Computed values

KMgSb [P4/nmm], -1% biaxial strain in the (001) plane
functional: PET-OMat-S (machine-learned potential)
energy relative to the unstrained cell: 1.026 meV/atom
mean in-plane stress, positive in tension: -0.514 GPa

tetragonal FeMnPt₆ [P4/mmm, tetragonal], under biaxial strain of +1% in the (001) plane
functional: PET-OMat-S (machine-learned potential)
energy relative to the unstrained cell: 1.986 meV/atom
mean in-plane stress, positive in tension: 2.100 GPa

trigonal ReRu [P3m1, trigonal], under biaxial strain of -1.5% in the (0001) plane
functional: PET-OMat-S (machine-learned potential)
energy relative to the unstrained cell: 11.79 meV/atom
mean in-plane stress, positive in tension: -9.525 GPa

Ba2BiSbS6 [C2/m], +3% uniaxial strain along [100]
functional: DFT-PBE
energy relative to the unstrained cell: 3.268 meV/atom
uniaxial stress, positive in tension: 1.240 GPa

monoclinic Al₂GaN₆Sc₃ [Cm, monoclinic], strained +3.38% in shear between [100] and [001]
functional: MACE-MPA-0 (machine-learned potential)
energy relative to the unstrained cell: 3.548 meV/atom
shear stress: 2.663 GPa

tetragonal Si₂W, -2.25% axial strain in the [100] direction
functional: PET-OMAD-S (machine-learned potential)
energy relative to the unstrained cell: 7.409 meV/atom
uniaxial stress, positive in tension: -7.940 GPa

kesterite-type Cu₂GeTe₄Zn, under biaxial strain of +0.8% in the (001) plane
functional: MACE-MPA-0 (machine-learned potential)
energy relative to the unstrained cell: 0.555 meV/atom
mean in-plane stress, positive in tension: 0.393 GPa

trigonal Bi₂GeSb₂Te₇ [P3̄m1, trigonal], +1.5% (0001) biaxial strain, out-of-plane dimension fixed
functional: rev-vdW-DF2
energy relative to the unstrained cell: 3.674 meV/atom
mean in-plane stress, positive in tension: 1.332 GPa

monoclinic GeN₈Si₂Sn₃ [Pm, monoclinic], -2.25% (001) biaxial strain, out-of-plane dimension fixed
functional: DFT-PBE
energy relative to the unstrained cell: 14.49 meV/atom
mean in-plane stress, positive in tension: -7.412 GPa

monoclinic Na₆O₈SiW [P2, monoclinic], +1% (100) biaxial strain, out-of-plane dimension fixed
functional: PET-OMAD-S (machine-learned potential)
energy relative to the unstrained cell: 1.066 meV/atom
mean in-plane stress, positive in tension: 1.407 GPa

δ2-MoN, strained +4.5% in shear between [11̄00] and [112̄0]
functional: MACE-MPA-0 (machine-learned potential)
energy relative to the unstrained cell: 12.08 meV/atom
shear stress: 8.590 GPa

hexagonal Cl₃CsMg, under biaxial strain of +0.5% in the (0001) plane
functional: PBEsol+D3(BJ)
energy relative to the unstrained cell: 0.064 meV/atom
mean in-plane stress, positive in tension: 0.249 GPa

InGa4AlN6 [Cm], +2% uniaxial strain along [100], other dimensions held
functional: MACE-MPA-0 (machine-learned potential)
energy relative to the unstrained cell: 4.357 meV/atom
uniaxial stress, positive in tension: 5.681 GPa

tetragonal NbP [I4₁md, tetragonal], under biaxial strain of +3% in the (110) plane
functional: AM05
energy relative to the unstrained cell: 36.53 meV/atom
mean in-plane stress, positive in tension: 12.01 GPa

In5GaAs6 [Pm], -0.75% biaxial strain in the (010) plane
functional: DFT-PBE
energy relative to the unstrained cell: 0.981 meV/atom
mean in-plane stress, positive in tension: -0.660 GPa

orthorhombic GeSi₃ [Pmn2₁, orthorhombic], +3% (010) biaxial strain, out-of-plane dimension fixed
functional: Tersoff (force field)
energy relative to the unstrained cell: 24.36 meV/atom
mean in-plane stress, positive in tension: 5.902 GPa